Calculated properties

Within PBEsol+D3(BJ), half-Heusler LiZnP (under 8 GPa) is found to have a directionally averaged hole effective mass (harmonic mean) of 0.225 m_0.
Within PW91, T2-MgAl2C2 (under 2 GPa) is found to have a directionally averaged hole effective mass (harmonic mean) of 0.618 m_0.
trigonal Al1 Ca1 H1 Si1 (space group #156) (-3% (0001) biaxial strain, out-of-plane dimension fixed) was studied in LDA (remark: doubtful: the gap is so narrow that the bands may be inverted), where its directionally averaged hole effective mass (harmonic mean) equals 0.246 m_0.
Within PBEsol+D3(BJ), tetragonal ordered Ga0.75Al0.25P (space group #121) is found to have a directionally averaged hole effective mass (harmonic mean) of 0.248 m_0.